According to LAK on r²SCAN geometries, an In atom (bonded to 5 O; 2.57 Å from the defect) at an O vacancy holding two H (charge 0; as two H on metals; the missing O was bonded to 3 In; nearest metals In at 1.8 Å, In at 2.2 Å, In at 2.3 Å, In at 3.1 Å and In at 3.3 Å) in amorphous indium zinc oxide with an atomic In:Zn ratio of 5:1 (remark: such values missed their lab check, which had only other elements; a learned potential made the glass; includes a lasting rearrangement of the glass) has a ¹¹⁵In quadrupolar coupling constant C_Q of -151 MHz. According to rev-vdW-DF2, the reaction CH₂N* → CH₂* + N* on Al-terminated D023-ZrAl₃(110) has a breaking C-N bond distance at the TS of 2.20 Å, a magnitude of the imaginary vibrational wavenumber at the saddle point, slab kept rigid of 315 1/cm, a total net Bader charge of the adsorbed species in the TS geometry of -2.64 e and a ZPE correction to Ea,fwd of -0.09 eV. At the RPBE level, a Si dangling bond (backed by three O) near the interface of SiO2 on Si0.5Ge0.5(001) strained to Si (3.6 Å into the amorphous SiO2 from interface 2, total charge 0, reaction: Si-H + HF → Si-F + H2) (remark: one path at one site in one model; not checked against measurements) shows an activation energy of the reverse reaction of 2.67 eV. At the LAK on r²SCAN geometries level, orthorhombic Pmc2₁ MgZnO₂ with Sn at 1.3×10²¹ cm⁻³ on 6.25% of Zn sites (ordered alloy, periodically repeated neutral dopants, lattice constants fixed at the undoped r2SCAN values, no SOC) (remark: not checked against measurements; the conduction band edge is ill-defined) shows a shift with doping of the lowest-lying state of the split conduction band minimum (CBM) of -1.370 eV, a spectral weight carried by the lowest level arising from the conduction-band-edge splitting of 36 %, a ΔE of the second-lowest split CBM level (doped minus undoped) of 0.583 eV and a Bloch spectral weight of the next-to-lowest level of the split CB edge of 61 %.